Ruddlesden–Popper O10Sr4Ti3, Y(Sr) (9-fold site), dopant: Y, 12.5%
functional: HSE06
calculated HOMO-LUMO gap: 0.000 eV

GeSi12Sn in R3m
functional: MS-PBEl
calculated HOMO-LUMO gap: 0.146 eV

SiSn in P3m1, Pb substituting for Sn (site 1 of 4), 1 in 16
functional: PBEsol
calculated HOMO-LUMO gap: 0.078 eV

Pb4SSe4Sn in R3m, P(S), on 1 of 4 sublattice sites
functional: SOGGA
calculated HOMO-LUMO gap: 0.000 eV

ordered InAs0.2Sb0.8 in Cm, neutral V(Sb) (site 1 of 4), 30-atom supercell
functional: LDA
calculated HOMO-LUMO gap: 0.000 eV

AsKS3 in P21, neutral V(As), 30-atom supercell
functional: HSE06
calculated HOMO-LUMO gap: 0.819 eV
cell spin magnetic moment: 1 μB
maximum site-projected spin moment: 0.292 μB

ordered Hg0.4Zn0.6Se in Cm, neutral Se(i), 30-atom supercell
functional: LDA
calculated HOMO-LUMO gap: 0.000 eV

AgCu2PS4 in Pmn21, Hg(Ag), on 1 of 4 sublattice sites
functional: HSE06
calculated HOMO-LUMO gap: 0.000 eV